In2Cd3ZnP2N8 (space group #1) by HISS (remark: doubtful: it includes the strain energy of another functional's geometry) → mixing enthalpy with respect to Pmn21 Zn2InPN4 and Pmn21 Cd2InPN4 13.51 meV per atom